{"compound": "isolated Cu atom on a suspended pristine 1T-SnS2 monolayer", "method": "rev-vdW-DF2 on r2SCAN+rVV10 geometries", "remark": "not checked against measurements", "ΔE‡ for passage through the sheet, relative to the landing site [eV]": 2.07}
{"compound": "single Mo atom on freestanding 1H-phase WSe2 monolayer with two Se vacancies on opposite faces at nearest sites", "method": "rev-vdW-DF2 on r2SCAN+rVV10 geometries", "remark": "not checked against measurements; assumes that the spin changes freely; leaving the opening costs more", "ΔE‡ for passage through the sheet, relative to the landing site [eV]": 2.06}
{"compound": "single Fe atom on freestanding 1H-phase WSe2 monolayer with both Se atoms removed from each of two neighbouring columns", "method": "rev-vdW-DF2 on r2SCAN+rVV10 geometries", "remark": "not checked against measurements; assumes that the spin changes freely; leaving the opening costs more", "ΔE‡ for passage through the sheet, relative to the landing site [eV]": 0.66}
{"compound": "isolated Rh adatom on free-standing 1H-phase monolayer MoS2 with one S vacancy in the top surface, strained biaxially by +6% (tensile)", "method": "rev-vdW-DF2 on r2SCAN+rVV10 geometries", "remark": "not checked against measurements; leaving the opening costs more", "through-sheet diffusion barrier from above, starting at the landing site [eV]": 1.35, "crossing barrier from the lower face to the upper face, with the landed adatom as initial state [eV]": 1.36}